DFT results

* PdAl (space group #198): rev-vdW-DF2 relative energy of a competing Pm-3m phase (this structure = 0) 0.043 eV/atom, relative energy of a competing R-3 phase (this structure = 0) 0.009 eV/atom